Computed values

We ran r2SCAN+rVV10 on Cs2BiGaBr6 (space group Fm-3m) and found that its electron DOS mass is 0.83 m0, its m*e along the lightest axis is 0.27 m0, its maximum directional electron effective mass is 0.27 m0, its energy separation to the next conduction band at the CBM is 0.00 eV, its DOS effective mass md* for holes is 0.07 m0 and its mh* along the lightest direction is 0.07 m0.